{"formula": "anatase TiO2", "sg": "I41/amd", "case": "Cu on Ti's site, charge +1, spin 2, about Cs symmetry, nucleus: O with 1 Cu at 1.97 Å and 2 Ti at 2.09 to 2.28 Å, 1.97 Å from the atom with the most spin", "xc": "r2SCAN on HSE06 geometries", "remark": "a lower, rearranged state exists; in a test radical the isotropic part was over 25% off the all-electron value", "isotropic ¹⁷O HFCC [MHz]": -38.6, "anisotropic ¹⁷O hyperfine coupling constant b (A∥ = a + 2b) [MHz]": -28.9}